Calculated properties

Nb2RuAl3 (space group #194) was studied in DFT-HSE06, where its calculated Eg equals 0.0 eV.
Within DFT-PBEsol, TaMoCo3Cu (space group #160) is found to have a formation energy per atom of 0.0 eV atom⁻¹.